First-principles data

rMS-RPBEl run on Mn₂PbSiY (No. 107) (remark: not the ground state) finished: net magnetization = 0.86 μB/atom
PET-OMat-S (machine-learned potential) run on TaTiW₂ (No. 221) finished: VRH shear modulus G = 34.71 GPa, aggregate Young's modulus Y (VRH) = 98.46 GPa, highest zone-center phonon frequency of the computed cell = 256.2 1/cm, total-energy difference E − E(ordered Fm-3m) = 7.105 meV per atom, ν_VRH = 0.418, polycrystalline longitudinal sound velocity = 4.074 km s⁻¹
HSEsol run on Al₃Bi₃In₃P₂Sb (No. 25) finished: theoretical energy gap = 0.00 eV
DFT-PBEsol run on AsIn₃Sb₂ (No. 164), P-3m1 ordering, 17% unlike pairs finished: density of states within about 0.4 eV of the Fermi energy = 0.526 states/eV per atom, configurational energy relative to the ordered P-3m1 structure containing 33% unlike pairs = 0.406 meV per atom
DFT (LDA) run on CCl₃F₃Ge (No. 12) finished: electron band mass = 2.09 m₀
DFT (r2SCAN) run on AlBi₂Se₄ (No. 166) (remark: doubtful: it includes the strain energy of another functional's geometry) finished: E_form = -0.42 eV per atom
OFR2 run on Cr2PdTe6 (P-31m), at 2 GPa finished: net magnetization = 0.57 μB/atom
DFT (r2SCAN) run on GaN₂Sb (No. 166) finished: density of states within about 0.2 eV of the Fermi energy = 0.120 states/eV per atom